First-principles data

transition-state theory on rev-vdW-DF2//r2SCAN+rVV10 (no better than guessing on published processes) gives the initial uptake of (cyclopentadienyl)trimethoxohafnium with no inhibitor on adsorbate-free Cu(111) paired with AlN(0001) bearing one NH2 or NH3 on each surface Al atom in a 3:1 ratio (precursor pressure at the surface 10 Pa) (remark: this method missed its lab check on sticking probabilities; first steps on ideal surfaces, not a film's selectivity; the limits are for a further step that takes 1 s or no time; this approach missed its lab check on selectivity; uptake on AlN may be too low) a log10 uptake-rate ratio, Cu(111) over AlN, at 150 °C (lower bound) of 10.7, a log10 uptake-rate ratio, Cu(111) over AlN, at 250 °C (lower bound) of 6.8, a log10 uptake-rate ratio, Cu(111) over AlN, at 350 °C (lower bound) of 4.3, an upper limit of log10(R_Cu(111)/R_AlN) for uptake at 150 °C of 11.9, an upper limit of log10(R_Cu(111)/R_AlN) for uptake at 250 °C of 9.9 and an upper limit of log10(R_Cu(111)/R_AlN) for uptake at 350 °C of 8.5.